Computed values

amorphous ternary oxide containing indium and gallium in a mole ratio of 1 to 5, O atom (bonded to 1 In and 2 Ga; 3.09 Å from the defect) at an O vacancy holding one H (charge -1; as H on metal; the missing O was bonded to 1 In and 2 Ga; nearest metals In at 1.8 Å, Ga at 2.0 Å, Ga at 2.2 Å, Ga at 3.3 Å and Ga at 3.5 Å) by LAK on r2SCAN geometries (remark: such values missed their lab check; a learned potential made the glass; metals trap two of the electrons, and in HSE06 such forms are almost never as stable as charge +1) → C_Q (e²qQ/h) of ¹⁷O 3.92 MHz
amorphous ternary oxide containing indium and zinc in a mole ratio of 5 to 1, O atom (bonded to 3 In and 1 Zn at 2.09 to 2.16 Å), defect-free quenched configuration #4 by LAK on r2SCAN geometries (remark: such values missed their lab check; a learned potential made the glass) → C_Q (e²qQ/h) of ¹⁷O -2.83 MHz
amorphous InGaZnO_x (In/Ga/Zn molar ratio 2/1/2), O atom (bonded to 4 In at 2.16 to 2.26 Å), defect-free quenched configuration #5 by r2SCAN with semicore states (remark: such values missed their lab check; a learned potential made the glass; the sign means little, as η is near 1) → C_Q (e²qQ/h) of ¹⁷O -2.69 MHz
amorphous ternary oxide containing indium and zinc in a mole ratio of 2 to 1, O atom (bonded to 2 In and 2 Zn at 2.00 to 2.19 Å), defect-free quenched configuration #4 by LAK on r2SCAN geometries (remark: such values missed their lab check; a learned potential made the glass; the sign means little, as η is near 1) → C_Q (e²qQ/h) of ¹⁷O -2.25 MHz
amorphous InGaZnO_x (In/Ga/Zn molar ratio 1/2/1), O atom (bonded to 1 In and 2 Ga; to 1 In, 2 Ga and 1 Zn without the defect; 2.00 Å from the defect) at an O vacancy (charge 0; the missing O was bonded to 2 Ga and 2 Zn; nearest metals Ga at 1.3 Å, Zn at 1.8 Å, Zn at 2.0 Å, Ga at 2.4 Å and Ga at 3.2 Å) by LAK on r2SCAN geometries (remark: such values missed their lab check; a learned potential made the glass; includes a lasting rearrangement of the glass) → C_Q (e²qQ/h) of ¹⁷O 5.08 MHz
amorphous InGaZnO_x (In/Ga/Zn molar ratio 3/2/1), O atom (bonded to 2 In and 1 Zn at 1.88 to 2.06 Å), defect-free quenched configuration #7 by r2SCAN with semicore states (remark: such values missed their lab check; a learned potential made the glass) → C_Q (e²qQ/h) of ¹⁷O 4.45 MHz
amorphous In-Ga-Zn oxide (In:Ga:Zn = 4:1:1), O atom (bonded to 2 In and 2 Zn; 3.84 Å from the defect) at an O vacancy with one H 2.5 Å away (charge -1; as H on metal; the missing O was bonded to 4 In; the metals nearest to the vacant site are In at 1.9 Å, In at 2.0 Å, In at 2.0 Å, In at 2.4 Å and In at 3.7 Å) by HSE06 on r2SCAN geometries (remark: such values missed their lab check; a learned potential made the glass; the structure isn't a minimum in HSE06; it may ionize in a larger cell; metals trap two of the electrons, and in HSE06 such forms are almost never as stable as charge +1; includes a lasting rearrangement of the glass) → C_Q (e²qQ/h) of ¹⁷O 2.22 MHz
glassy Ga<sub>2</sub>O<sub>3</sub>, O atom (bonded to 3 Ga; 3.66 Å from the defect) at an O vacancy holding one H (charge +1; as H on metal; the missing O was bonded to 3 Ga; nearest metals Ga at 1.9 Å, Ga at 2.2 Å, Ga at 2.2 Å, Ga at 3.2 Å and Ga at 3.4 Å) by HSE06 on r2SCAN geometries (remark: such values missed their lab check; a learned potential made the glass) → C_Q (e²qQ/h) of ¹⁷O 6.13 MHz
amorphous ternary oxide containing gallium and zinc in a mole ratio of 1 to 1, O atom (bonded to 1 Ga and 2 Zn at 1.80 to 1.96 Å) (the higher in coupling of 2 such), defect-free quenched configuration #7 by r2SCAN with semicore states (remark: such values missed their lab check; a learned potential made the glass) → C_Q (e²qQ/h) of ¹⁷O 5.68 MHz
amorphous InGaZnO_x (In/Ga/Zn molar ratio 2/1/3), O atom (bonded to 1 In and 2 Zn at 1.87 to 2.10 Å), defect-free quenched configuration #4 by r2SCAN with semicore states (remark: such values missed their lab check; a learned potential made the glass) → C_Q (e²qQ/h) of ¹⁷O 4.12 MHz
amorphous In-Ga-Zn oxide (In:Ga:Zn = 5:1:6), O atom (bonded to 2 In and 1 Ga; 2.99 Å from the defect) at an O vacancy with one H 3.2 Å away (charge -1; as H on metal; the missing O was bonded to 1 In, 1 Ga and 1 Zn; the metals nearest to the vacant site are In at 1.7 Å, In at 2.0 Å, In at 2.3 Å, Zn at 2.3 Å and Zn at 3.7 Å) by LAK on r2SCAN geometries (remark: such values missed their lab check; a learned potential made the glass; the structure isn't a minimum in HSE06; metals trap two of the electrons, and in HSE06 such forms are almost never as stable as charge +1) → C_Q (e²qQ/h) of ¹⁷O -4.15 MHz
amorphous InGaZnO_x (In/Ga/Zn molar ratio 1/1/2), O atom (bonded to 1 Ga and 3 Zn; 3.66 Å from the defect) at interstitial H (charge +1; as a hydroxyl; nearest metals Ga at 2.5 Å, In at 2.6 Å, In at 2.7 Å, Ga at 2.9 Å and Zn at 3.0 Å) by HSE06 on r2SCAN geometries (remark: such values missed their lab check; a learned potential made the glass) → C_Q (e²qQ/h) of ¹⁷O -2.90 MHz
amorphous InGaZnO_x (In/Ga/Zn molar ratio 2/1/1), O atom (bonded to 2 In, 1 Ga and 1 Zn; 4.00 Å from the defect) at an O vacancy with one H 2.2 Å away (charge -1; as H on metal; the missing O was bonded to 1 In and 2 Ga; the metals nearest to the vacant site are Ga at 1.0 Å, Ga at 1.8 Å, In at 2.7 Å, In at 3.0 Å and Zn at 3.4 Å) by r2SCAN (remark: such values missed their lab check; a learned potential made the glass; metals trap two of the electrons, and in HSE06 such forms are almost never as stable as charge +1) → C_Q (e²qQ/h) of ¹⁷O -1.15 MHz, asymmetry parameter of the nuclear quadrupole interaction 0.67
amorphous ternary oxide containing indium and gallium in a mole ratio of 1 to 1, O atom (bonded to 2 In and 1 Ga at 1.93 to 2.17 Å), defect-free quenched configuration #7 by LAK on r2SCAN geometries (remark: such values missed their lab check; a learned potential made the glass) → C_Q (e²qQ/h) of ¹⁷O 5.63 MHz
amorphous In-Zn oxide (In:Zn = 1:1), O atom (bonded to 2 In and 2 Zn at 2.04 to 2.21 Å), defect-free, quenched sample 7 by LAK on r2SCAN geometries (remark: such values missed their lab check; a learned potential made the glass) → C_Q (e²qQ/h) of ¹⁷O -3.27 MHz
amorphous ternary oxide containing gallium and zinc in a mole ratio of 1 to 2, O atom (neighbours Ga at 1.83 Å (which has 5 O), Zn at 1.92 Å (4 O), Zn at 1.93 Å (3 O); 2.93 Å from the defect) at an O vacancy (charge 0; the missing O was bonded to 1 Ga and 3 Zn; nearest metals Zn at 1.4 Å, Zn at 1.8 Å, Zn at 1.8 Å, Ga at 3.2 Å and Zn at 3.2 Å) by r2SCAN (remark: such values missed their lab check; a learned potential made the glass; includes a lasting rearrangement of the glass) → C_Q (e²qQ/h) of ¹⁷O 3.53 MHz, asymmetry parameter of the nuclear quadrupole interaction 0.21
amorphous InGaZnO_x (In/Ga/Zn molar ratio 2/3/1), O atom (of a hydroxyl; neighbours Ga at 2.18 Å (which has 5 O), In at 2.21 Å (6 O), In at 2.45 Å (4 O); H at 0.971 Å; 0.97 Å from the defect) at interstitial H (charge -1; as a hydroxyl; nearest metals Ga at 2.5 Å, In at 2.7 Å, Ga at 2.9 Å, In at 2.9 Å and Ga at 3.1 Å) by HSE06 on r2SCAN geometries (remark: such values missed their lab check; a learned potential made the glass; metals trap two of the electrons, and in HSE06 such forms are almost never as stable as charge +1) → C_Q (e²qQ/h) of ¹⁷O -6.29 MHz, asymmetry parameter of the nuclear quadrupole interaction 0.10
amorphous ternary oxide containing indium and zinc in a mole ratio of 1 to 5, O atom (bonded to 4 Zn; 3.07 Å from the defect) at interstitial H (charge +1; as a hydroxyl; nearest metals Zn at 2.4 Å, Zn at 2.6 Å, Zn at 2.6 Å, Zn at 2.8 Å and Zn at 2.9 Å) by r2SCAN (remark: such values missed their lab check; a learned potential made the glass; includes a lasting rearrangement of the glass) → C_Q (e²qQ/h) of ¹⁷O -1.60 MHz, asymmetry parameter of the nuclear quadrupole interaction 0.62
amorphous InGaZnO4 of low density (4.75 g/cm³), O atom (neighbours Ga at 1.80 Å (which has 4 O), Ga at 1.86 Å (4 O), Ga at 2.27 Å (4 O); 2.59 Å from the defect) at an O vacancy (charge 0; the missing O was bonded to 2 In and 1 Ga; nearest metals Ga at 1.4 Å, In at 2.0 Å, In at 2.0 Å, Ga at 3.1 Å and Zn at 3.1 Å) by HSE06 on r2SCAN geometries (remark: such values missed their lab check; a learned potential made the glass) → C_Q (e²qQ/h) of ¹⁷O 5.86 MHz, asymmetry parameter of the nuclear quadrupole interaction 0.45
amorphous ternary oxide containing indium and zinc in a mole ratio of 1 to 2, O atom (bonded to 3 In and 1 Zn at 1.99 to 2.47 Å), defect-free quenched configuration #3 by r2SCAN with semicore states (remark: such values missed their lab check; a learned potential made the glass) → C_Q (e²qQ/h) of ¹⁷O 1.03 MHz
amorphous Ga-Zn oxide (Ga:Zn = 2:1), O atom (bonded to 3 Ga and 1 Zn; 2.61 Å from the defect) at an O vacancy holding one H (charge -1; as H on metal; the missing O was bonded to 3 Ga; nearest metals Ga at 1.7 Å, Ga at 1.8 Å, Ga at 2.2 Å, Zn at 2.9 Å and Ga at 3.1 Å) by HSE06 on r2SCAN geometries (remark: such values missed their lab check; a learned potential made the glass; metals trap two of the electrons; the sign means little, as η is near 1) → C_Q (e²qQ/h) of ¹⁷O 2.20 MHz
amorphous In-Ga-Zn oxide (In:Ga:Zn = 1:3:2), O atom (bonded to 1 In, 2 Ga and 1 Zn at 1.85 to 2.42 Å), defect-free, quenched sample 8 by LAK on r2SCAN geometries (remark: such values missed their lab check; a learned potential made the glass) → C_Q (e²qQ/h) of ¹⁷O 2.76 MHz
amorphous ternary oxide containing indium and gallium in a mole ratio of 1 to 2, O atom (bonded to 1 In and 2 Ga at 1.86 to 2.32 Å), defect-free quenched configuration #6 by r2SCAN with semicore states (remark: such values missed their lab check; a learned potential made the glass) → C_Q (e²qQ/h) of ¹⁷O -4.67 MHz
amorphous InGaZnO_x (In/Ga/Zn molar ratio 4/2/3), O atom (bonded to 1 In and 2 Zn; to 2 In and 2 Zn without the defect; 3.04 Å from the defect) at an O vacancy holding one H (charge -1; as H on metal; the missing O was bonded to 3 In and 1 Zn; nearest metals In at 2.0 Å, In at 2.0 Å, Zn at 2.3 Å, In at 2.7 Å and Zn at 3.2 Å) by HSE06 on r2SCAN geometries (remark: such values missed their lab check; a learned potential made the glass; it may ionize in a larger cell; metals trap two of the electrons, and in HSE06 such forms are almost never as stable as charge +1) → C_Q (e²qQ/h) of ¹⁷O 3.40 MHz
amorphous InGaZnO_x (In/Ga/Zn molar ratio 3/1/1), O atom (bonded to 3 In and 1 Zn; 2.95 Å from the defect) at an O vacancy holding one H (charge -1; as H on metal; the missing O was bonded to 2 In, 1 Ga and 1 Zn; nearest metals Zn at 2.0 Å, Ga at 2.1 Å, In at 2.3 Å, In at 2.5 Å and In at 3.2 Å) by r2SCAN (remark: such values missed their lab check; a learned potential made the glass; it may ionize in a larger cell; metals trap two of the electrons, and in HSE06 such forms are almost never as stable as charge +1; the sign means little, as η is near 1) → C_Q (e²qQ/h) of ¹⁷O -2.03 MHz, asymmetry parameter of the nuclear quadrupole interaction 0.97
amorphous In-Ga oxide (In:Ga = 2:1), O atom (neighbours In at 2.08 Å (which has 6 O), In at 2.11 Å (6 O), In at 2.13 Å (5 O); 2.84 Å from the defect) at an O vacancy holding one H (charge -1; as H on metal; the missing O was bonded to 2 In and 1 Ga; nearest metals In at 1.9 Å, In at 2.0 Å, Ga at 2.8 Å, In at 3.4 Å and In at 3.4 Å) by LAK on r2SCAN geometries (remark: such values missed their lab check; a learned potential made the glass; it may ionize in a larger cell; metals trap two of the electrons, and in HSE06 such forms are almost never as stable as charge +1; includes a lasting rearrangement of the glass) → C_Q (e²qQ/h) of ¹⁷O 4.63 MHz, asymmetry parameter of the nuclear quadrupole interaction 0.34
amorphous In-Ga-Zn oxide (In:Ga:Zn = 1:4:1), O atom (neighbours Ga at 1.79 Å (which has 4 O), Ga at 1.88 Å (5 O), Ga at 2.21 Å (5 O); 3.57 Å from the defect) at an O vacancy (charge +2; the missing O was bonded to 1 In, 2 Ga and 1 Zn; nearest metals In at 2.4 Å, Ga at 2.5 Å, Zn at 2.7 Å, Ga at 2.8 Å and Zn at 3.2 Å) by HSE06 on r2SCAN geometries (remark: such values missed their lab check; a learned potential made the glass; includes a lasting rearrangement of the glass) → C_Q (e²qQ/h) of ¹⁷O -3.62 MHz, asymmetry parameter of the nuclear quadrupole interaction 0.74
amorphous InGaZnO_x (In/Ga/Zn molar ratio 5/1/3), O atom (bonded to 2 In and 2 Zn at 1.93 to 2.30 Å), defect-free quenched configuration #6 by LAK on r2SCAN geometries (remark: such values missed their lab check; a learned potential made the glass) → C_Q (e²qQ/h) of ¹⁷O 2.53 MHz
amorphous InGaZnO_x (In/Ga/Zn molar ratio 1/3/6), O atom (bonded to 1 In, 1 Ga and 1 Zn at 1.81 to 2.11 Å), defect-free quenched configuration #6 by r2SCAN with semicore states (remark: such values missed their lab check; a learned potential made the glass) → C_Q (e²qQ/h) of ¹⁷O 4.50 MHz
amorphous In2O3, O atom (bonded to 3 In; 3.62 Å from the defect) at an O vacancy with one H 3.8 Å away (charge -1; as H on metal; the missing O was bonded to 3 In; the metals nearest to the vacant site are In at 1.8 Å, In at 1.9 Å, In at 2.2 Å, In at 3.5 Å and In at 3.5 Å) by HSE06 on r2SCAN geometries (remark: such values missed their lab check; a learned potential made the glass; it may ionize in a larger cell; metals trap two of the electrons, and in HSE06 such forms are almost never as stable as charge +1; the sign means little, as η is near 1) → C_Q (e²qQ/h) of ¹⁷O 4.46 MHz
amorphous InGaZnO_x (In/Ga/Zn molar ratio 3/1/2), O atom (bonded to 2 In and 2 Zn; 2.93 Å from the defect) at an O vacancy (charge 0; the missing O was bonded to 3 In; nearest metals In at 1.9 Å, In at 1.9 Å, In at 2.3 Å, Zn at 3.5 Å and Zn at 3.5 Å) by HSE06 on r2SCAN geometries (remark: such values missed their lab check; a learned potential made the glass) → C_Q (e²qQ/h) of ¹⁷O 2.80 MHz
amorphous ternary oxide containing gallium and zinc in a mole ratio of 5 to 1, O atom (bonded to 3 Ga; 2.61 Å from the defect) at an O vacancy holding one H (charge -1; as H on metal; the missing O was bonded to 3 Ga; nearest metals Ga at 1.9 Å, Ga at 2.0 Å, Ga at 2.5 Å, Ga at 2.9 Å and Zn at 3.0 Å) by r2SCAN (remark: such values missed their lab check; a learned potential made the glass; metals trap two of the electrons; includes a lasting rearrangement of the glass; the sign means little, as η is near 1) → C_Q (e²qQ/h) of ¹⁷O 4.18 MHz, asymmetry parameter of the nuclear quadrupole interaction 0.93